Simulation summary

[PBEsol] powellite (CaMoO₄): softest optical mode frequency at q = 0 (negative if unstable) = 104.6 cm^-1
[PET-OMat-S (machine-learned potential)] tetragonal RbSrBi in P4/nmm: softest optical mode frequency at q = 0 (negative if unstable) = 29.08 cm^-1
[LDA] monoclinic BiPSe₂I₂ in Pm: softest optical mode frequency at q = 0 (negative if unstable) = -32.25 cm^-1
[r2SCAN] tetragonal HfPtPdCu in I-4m2, ε_biax = +0.8% in the (001) plane: softest optical mode frequency at q = 0 (negative if unstable) = 121.2 cm^-1